First-principles data

Calculations on BaSrAl6Si2 (space group P4/mmm) with a learned potential, on a structure that the potential relaxed and DFT didn't yield a V_MLIP (MLIP-relaxed geometry, not DFT-relaxed) of 21.84 Å^3/atom, a formation energy from a machine-learning potential on its own relaxed structure without DFT relaxation of -0.268 eV per atom and a MLIP energy above competing phases (MLIP-relaxed structure, no DFT relaxation) of 56 meV/atom.

Calculations on Co8Si2BP5 (space group Pm) with a learned potential, on a structure that the potential relaxed and DFT didn't yield a V_MLIP (MLIP-relaxed geometry, not DFT-relaxed) of 10.95 Å^3/atom, a formation energy from a machine-learning potential on its own relaxed structure without DFT relaxation of -0.502 eV per atom and a MLIP energy above competing phases (MLIP-relaxed structure, no DFT relaxation) of 61 meV/atom.

Calculations on monoclinic Zr5Co2Ni3InSn4 (space group C2, No. 5) with a learned potential, on a structure that the potential relaxed and DFT didn't yield a V_MLIP (MLIP-relaxed geometry, not DFT-relaxed) of 18.97 Å^3/atom, a formation energy from a machine-learning potential on its own relaxed structure without DFT relaxation of -0.553 eV per atom and a MLIP energy above competing phases (MLIP-relaxed structure, no DFT relaxation) of 87 meV/atom.

With a learned potential, on a structure that the potential relaxed and DFT didn't, we obtain for tetragonal Co2Cu19Si2 (space group P4/mmm, No. 123) a V_MLIP (MLIP-relaxed geometry, not DFT-relaxed) of 11.69 Å^3/atom, a formation energy from a machine-learning potential on its own relaxed structure without DFT relaxation of -0.037 eV per atom and a MLIP energy above competing phases (MLIP-relaxed structure, no DFT relaxation) of 60 meV/atom.